First-principles data

formula & space group & functional & result \\
\hline
Ba2CaSi4B2O14 & I-42m & r²SCAN & electrons per atom (filled shells, Ba 5p) 5.9; band centre from the valence band top (filled shells, Ba 5p) -10.07 eV; electrons per atom (filled shells, Si 3p) 0.9; band centre from the valence band top (filled shells, Si 3p) -4.54 eV; electrons per atom (filled shells, B 2p) 1.1; band centre from the valence band top (filled shells, B 2p) -5.30 eV \\
Li4TiOsO6 & C2 & r²SCAN & electrons per atom (filled shells, Ti 3d) 2.1; band centre from the valence band top (filled shells, Ti 3d) -4.52 eV; electrons per atom (filled shells, Os 5d) 5.6; band centre from the valence band top (filled shells, Os 5d) -4.02 eV; electrons per atom (filled shells, O 2p) 5.1; band centre from the valence band top (filled shells, O 2p) -4.24 eV \\
Y2Ir3Al5 & Cmc21 & r²SCAN & electrons per atom (filled shells, Y 4d) 2.1; band centre from the Fermi level (filled shells, Y 4d) -2.85 eV; electrons per atom (filled shells, Ir 5d) 8.2; band centre from the Fermi level (filled shells, Ir 5d) -2.91 eV; electrons per atom (filled shells, Al 3p) 2.1; band centre from the Fermi level (filled shells, Al 3p) -3.41 eV \\
LaSc3Al4 & Pmma & r²SCAN & electrons per atom (filled shells, La 5d) 2.7; band centre from the Fermi level (filled shells, La 5d) -1.97 eV; electrons per atom (filled shells, La 4f) 0.1; band centre from the Fermi level (filled shells, La 4f) -1.22 eV; electrons per atom (filled shells, Sc 3d) 1.9; band centre from the Fermi level (filled shells, Sc 3d) -1.59 eV \\
K4PbCl6 & R-3c & r2SCAN+rVV10 & electrons per atom (filled shells, K 3p) 6.0; band centre from the valence band top (filled shells, K 3p) -12.23 eV; electrons per atom (filled shells, Pb 6s) 1.9; band centre from the valence band top (filled shells, Pb 6s) -5.80 eV; electrons per atom (filled shells, Pb 6p) 1.4; electrons per atom (filled shells, Cl 3p) 5.7 \\
Sr2IrCuGa4 & Amm2 & r²SCAN & electrons per atom (filled shells, Ir 5d) 8.2; band centre from the Fermi level (filled shells, Ir 5d) -2.64 eV; electrons per atom (filled shells, Cu 3d) 9.7; band centre from the Fermi level (filled shells, Cu 3d) -3.53 eV; electrons per atom (filled shells, Ga 4s) 1.3; band centre from the Fermi level (filled shells, Ga 4s) -6.34 eV \\
Li2UMo2O10 & P-1 & r²SCAN & electrons per atom (filled shells, O 2p) 4.7; band centre from the valence band top (filled shells, O 2p) -1.94 eV \\
NdCu2Si2 & I4/mmm & r²SCAN & electrons per atom (filled shells, Nd 5d) 2.5; band centre from the Fermi level (filled shells, Nd 5d) -2.83 eV; electrons per atom (filled shells, Cu 3d) 9.7; band centre from the Fermi level (filled shells, Cu 3d) -3.73 eV; electrons per atom (filled shells, Si 3p) 3.2; band centre from the Fermi level (filled shells, Si 3p) -3.41 eV \\
RbYSnCl6 & P312 & r2SCAN+rVV10 & electrons per atom (filled shells, Rb 4p) 6.0; band centre from the valence band top (filled shells, Rb 4p) -9.46 eV; electrons per atom (filled shells, Y 4d) 1.6; electrons per atom (filled shells, Sn 5s) 2.0; band centre from the valence band top (filled shells, Sn 5s) -4.19 eV; electrons per atom (filled shells, Sn 5p) 1.3 \\
YbCu4In & F-43m & r²SCAN & electrons per atom (filled shells, Yb 5d) 2.4; band centre from the Fermi level (filled shells, Yb 5d) -3.55 eV; electrons per atom (filled shells, Yb 4f) 13.7; band centre from the Fermi level (filled shells, Yb 4f) -0.36 eV; electrons per atom (filled shells, Cu 3d) 9.7; band centre from the Fermi level (filled shells, Cu 3d) -3.10 eV \\
RbAlThSe4 & P21/m & r2SCAN+rVV10 & electrons per atom (filled shells, Rb 4p) 6.0; band centre from the valence band top (filled shells, Rb 4p) -10.61 eV; electrons per atom (filled shells, Al 3p) 1.7; electrons per atom (filled shells, Th 6d) 2.2; electrons per atom (filled shells, Th 5f) 0.6; band centre from the valence band top (filled shells, Th 5f) -1.46 eV \\
CaRu4P3 & P4/mmm & r²SCAN & electrons per atom (filled shells, Ru 4d) 7.4; band centre from the Fermi level (filled shells, Ru 4d) -2.60 eV; electrons per atom (filled shells, P 3p) 3.4; band centre from the Fermi level (filled shells, P 3p) -4.96 eV \\